an extra Zr atom in amorphous Pd80Si20, relaxed from the largest voids, mean over sites by r2SCAN (remark: a learned potential made the glass) → Bader partial charge of zirconium at rest, not at the saddle point 1.82 e, V_Bader(Zr) at the energy minimum 12.4 Å^3, magnetic moment of Zr at its equilibrium site 0 Bohr magnetons, relaxed NN distance around Zr 2.60 Å
O loss from adsorbed HCOOH to give CHOH* and O* on Mo(321) after preadsorption of 2.4 C5H5 per nm², A = 1.67 nm² by rev-vdW-DF2 (remark: this method missed its lab check on clean surfaces' barriers; the layer has a lower arrangement that the search missed; any barrier to entering the layer is left out) → E_a,app (from the gas-phase reactant) -1.43 eV
Ge, S_Ge center, in the q = +2 charge state by r2SCAN → on-site IFC of S (isotropic) 5.0 eV/Å²
Si [Fd-3m], Ag on Si's site at the Lomer edge dislocation, Burgers vector 1/2⟨110⟩, line along ⟨110⟩, glide plane (001), core structure: 5/7 ring, one defect per 15.4 Å of line by HSE06 on r2SCAN geometries (remark: not checked against measurements; the crystal between the cell's cores is strongly sheared) → lowest-formation-energy charge state in the dislocation core, E_F at midgap -1 e, ground-state charge of the defect in bulk material away from the dislocation, E_F at the middle of the band gap 0.00 e, core-site defect level (0/-1) above bulk E_v 0.38 eV, core-site defect level (-1/-2) above bulk E_v 0.80 eV, charge transition level ε(+1/0) in the bulk, relative to the VBM 0.16 eV, charge transition level ε(0/-1) in the bulk, relative to the VBM 0.78 eV
diffusion of the pair of substitutional W and a vacancy on Si sites in bulk fluorite NiSi2 by RPBE (remark: not checked against measurements) → activation barrier for migration 2.43 eV
Σ17 (410)[001] symmetric tilt grain boundary in fcc Cu, loading along the GB normal at 0 K, no Poisson relaxation, 54-site bicrystal cell, narrowest dimension 3.6 Å, GB separation 12 Å, cutoff 450 eV, strain from clean bicrystal length L_0, σ > 0 in tension by PBEsol → normal stress at 0% elongation -0.5 GPa, normal stress at 3% elongation 4.8 GPa, normal stress at 6% elongation 9.4 GPa, normal stress at 9% elongation 12.6 GPa, normal stress at 12% elongation 15.5 GPa, normal stress at 13.5% elongation 16.6 GPa
wet-chemical oxidation of the Ge-Ge bond in the germanium model cluster GeH2(OH)-GeH3 by aqueous H2O2 containing NH3, 3 extra explicit H2O, preassociated etchant at 1 mol/L, concerted oxidation by LC-ωPBE-D3(BJ)/SMD//B3LYP-D4 (remark: this method missed its lab check; ωB97M-V's barriers for Ge and SiGe are far above those from measured etch rates) → largest free energy barrier at 25 °C measured from the reactants or any preceding minimum 139.2 kJ mol⁻¹, log10 of the per-bond transition state theory rate in s⁻¹ at 25 °C with 1 M preformed etchant complex -11.6
amorphous InGaZnO4 with a low mass density of 5.24 g cm⁻³, O atom (neighbours Ga at 1.84 Å (which has 4 O), Ga at 1.97 Å (5 O), Zn at 2.03 Å (5 O), In at 2.64 Å (5 O); 2.25 Å from the defect) at an O vacancy (charge +2; the missing O was bonded to 1 In and 2 Ga; nearest metals Ga at 2.0 Å, In at 2.6 Å, Zn at 2.8 Å, Ga at 2.8 Å and Ga at 3.2 Å) by r2SCAN ΔSCF (remark: not checked against measurements; a learned potential made the glass; includes a lasting rearrangement of the glass; without the cell's charged background, about 0.2 eV higher per unit of positive charge) → XPS chemical shift ΔE_b of the O 1s level relative to its mean in the defect-free film -0.13 eV
θ-CuAl2 (112)[1-10] symmetric tilt grain boundary with Mo replacing Cu, solute coverage 1.21 atoms/nm² by r2SCAN (remark: may include another fault beside the boundary; a lower structure may exist) → shortest molybdenum-aluminum distance 2.55 Å, shortest molybdenum-copper distance 2.67 Å, grain boundary expansion relative to the clean boundary, measured along the boundary normal 0.05 Å
gas-phase dissociative electron ionization AsCl2(hmds) + e⁻ → AsCl2⁺ + hmds + 2 e⁻, hmds: bis(trimethylsilyl)amido by ωB97M-V//ωB97X-D3(BJ) (remark: not checked against measurements) → 0 K thermochemical limit for the reaction 11.81 eV
bare α-Al2O3(0001), recoil ejection of Al from the surface, kick 50° from the outward normal at a random open azimuth to the Al atom, which has 3 Al-O bonds to the surface and is outermost, 1.37 nm² cell at 0 K by RPBE on r2SCAN geometries (remark: not checked against measurements) → neutral Al removal energy at frozen geometry 13.05 eV
hydroxylated α-cristobalite SiO2(101) with 4.9 single silanols per nm², reaction O-VO(OiPr)2* + H2O + H2O → O-VO(OH)(OiPr)* + iPrOH + H2O (co-reactant's ligand exchange; following O-H* + VO(OiPr)3 → O-VO(OiPr)2* + iPrOH; the grafted V is bonded to one O of the surface), surface supercell of 1.63 nm² by transition-state theory on HSE06-D3(BJ)//r2SCAN+rVV10 (remark: r2SCAN+rVV10 missed its lab check on barriers; a higher saddle may lie on the way; the products lie above the transition state) → base-10 logarithm of the rate constant (s⁻¹) at 100 °C, with the adsorbed state as the initial state -0.2, base-10 logarithm of the rate constant (s⁻¹) at 200 °C, with the adsorbed state as the initial state 2.2, base-10 logarithm of the rate constant (s⁻¹) at 300 °C, with the adsorbed state as the initial state 3.8, base-10 logarithm of the rate constant (s⁻¹) at 400 °C, with the adsorbed state as the initial state 4.8
beta-Si3N4 [P63/m], H_i-V_N associate, N site, CN = 3 (Si), d_avg = 1.73 Å, M = 0 μB (q = 0), 1 μB (q = -1), metastable at q = -1 by DD-r2SCAN (remark: one charge is never the lowest (negative U)) → generalised configuration coordinate offset ΔQ between the 0 and -1 charge states 1.77 amu^½ Å, ΔR_max between charge states 0 and -1 0.23 Å
Ge–Si oxidation reaction between HO2⁻ and the GeH2(SiH3)–SiH3 molecular cluster model of SiGe in aqueous solution, pathway other than the lowest located, oxidation via two or more elementary steps, 4 additional waters treated explicitly, 1 molar etchant by ωB97M-V/C-PCM//B3LYP-D4 (remark: this method missed its lab check; ωB97M-V's barriers for Ge and SiGe are far above those from measured etch rates) → largest free energy barrier at 25 °C measured from the reactants or any preceding minimum 39.4 kJ mol⁻¹
amorphous indium-gallium oxide (1:2 In:Ga), Ga atom (bonded to 5 O; 3.28 Å from the defect) at an O vacancy holding one H (charge -1; as H on metal; the missing O was bonded to 3 Ga; nearest metals Ga at 1.9 Å, Ga at 2.1 Å, Ga at 2.4 Å, Ga at 2.7 Å and Ga at 3.4 Å) by HSE06 on r2SCAN geometries (remark: such values missed their lab check; a learned potential made the glass; it may ionize in a larger cell; metals trap two of the electrons, and in HSE06 such forms are almost never as stable as charge +1) → NQCC C_Q for Ga-71 22.0 MHz
anatase TiO2 [I41/amd], N_O center, spin magnetic moments of 0 and 1 μB in charge states +7 and +6, respectively by DD-r2SCAN (remark: it has rearranged away from the named sites; the same atoms are lower as another defect; one charge is never the lowest (negative U); an unsure charge correction; one vibration describes it poorly; such barriers missed their lab check, and real ones can be far lower) → Marcus barrier for electron capture in charge state +7 0.01 eV
reactant complex of the gas-phase abstraction Al(CH3CH(CH3)O)(CH3)2 + F → Al(CH3CH(CH2)O)(CH3)2 + HF, spin doublet by ωB97X-D3(BJ) → d(C–H) for the bond broken by the reaction 1.10 Å, carbon-hydrogen bond order from Mayer analysis for the bond that the reaction breaks 0.96, r_F–H (bond formed during the reaction) 2.79 Å, MBO(F–H) for the bond formed during the reaction 0.00
reaction of TaCl3I2 with HI to form TaCl2I3 and HCl in the gas phase by ωB97X-D3(BJ) → S(TS) − S(separated reactants) at 298 K and 1 bar on the singlet spin surface -154.8 J/(mol K), zero-point vibrational energy contribution to the enthalpy of activation from separated reactants along the singlet path -2.8 kJ mol⁻¹
InAs [F-43m], stretched along [100] with all other stress components relaxed to a constant 2 GPa hydrostatic tension, stress and strain in excess of their hydrostatic values by r2SCAN → true stress at 30% tensile strain 13.8 GPa, true stress at 32.5% tensile strain 14.0 GPa, true stress at 35% tensile strain 14.1 GPa, true stress at 37.5% tensile strain 13.9 GPa, true stress at 40% tensile strain 13.4 GPa
amorphous gallium-zinc oxide (2:1 Ga:Zn), O atom (bonded to 3 Ga; 3.40 Å from the defect) at an O vacancy holding two H (charge 0; as two H on metals; the missing O was bonded to 2 Ga and 2 Zn; nearest metals Zn at 1.7 Å, Ga at 2.0 Å, Ga at 2.2 Å, Zn at 2.4 Å and Zn at 3.5 Å) by r2SCAN (remark: not checked against measurements; a learned potential made the glass; with the core hole its sign may differ) → O 1s XPS binding energy shift (initial-state approximation) referenced to the mean of all O sites in the defect-free film 0.75 eV, O 1s binding energy shift in the initial-state approximation, relative to the same atom without the defect -0.10 eV
transition state for oxygen diffusion into Si-terminated tetragonal MoSi2(112), adsorbed oxygen at 9.7 atoms per nm² (8 per cell), only the most loosely bound atom going subsurface, between its most favorable sites on the surface and at most 2.15 Å below it by rev-vdW-DF2 (remark: the layer reconstructs the surface, and other reconstructions may be lower) → lower frequency of the two O modes orthogonal to the reaction coordinate in a rigid host 347 cm^-1, O vib. freq. (fixed host, higher of 2 modes ⊥ to path) 729 cm^-1
interstitial Mo in amorphous Y2O3, total charge +3, sample mean over the set of cells by r2SCAN (remark: not checked against measurements; a learned potential made the glass; a lower path may be missing; the glass settles at the lowest site, which raises the barrier) → barrier for 10 Å migration out of its deepest site 4.53 eV
β-phase Ga2O3(010) surface after hydroxylation, with areal densities of 5.8 nm⁻² for terminal OH and 5.8 nm⁻² for bridging OH, reaction O-H* + HfCl4 → O-HfCl3* + HCl (first ligand exchange), surface supercell of 1.37 nm² by r2SCAN+rVV10 (remark: this method missed its lab check on barriers; a higher saddle may lie on the way; the path ends above the lowest product, and the step's own rise may be far lower) → maximum uphill energy along the full pathway through desorption, from any state to any later one 1.81 eV
amorphous In-Ga-Zn oxide (In:Ga:Zn = 2:1:3), Zn atom (bonded to 4 O; 3.78 Å from the defect) at an O vacancy holding one H (charge +1; as H on metal; the missing O was bonded to 1 In and 2 Zn; nearest metals Zn at 1.8 Å, In at 2.0 Å, Zn at 2.6 Å, Zn at 3.4 Å and Zn at 3.4 Å) by HSE06 on r2SCAN geometries (remark: such values missed their lab check; a learned potential made the glass) → C_Q(⁶⁷Zn) 26.2 MHz